Calculated properties

AgCu₂Al (space group Fm-3m); PET-OMat-S (machine-learned potential) (remark: without LO-TO splitting); highest zone-center phonon frequency 232 cm-1